{"formula": "KAu2SbS4", "sg": "I222", "xc": "r2SCAN+rVV10 shifted to the HSE06 gap", "calculated onset above band gap [eV]": 0.64, "onset of direct absorption at 10 per μm [eV]": 2.59, "direct absorption at 589 nm [per μm]": 0.22, "efficiency of an ideal solar cell 0.5 μm thick by direct absorption [%]": 13.1}
{"formula": "Bi2TeSI2", "sg": "Pm", "xc": "r2SCAN shifted to the HSE06 gap + SOC", "calculated onset above band gap [eV]": 0.21, "onset of direct absorption at 10 per μm [eV]": 1.44, "direct absorption at 589 nm [per μm]": 19, "efficiency of an ideal solar cell 0.5 μm thick by direct absorption [%]": 25.4}